Simulation summary

At the DFT (PBEsol) level, CdSr4O5 (C2/m, no. 12) (remark: doubtful) shows a reciprocal of the direction-averaged inverse hole effective mass of 1.149 m0.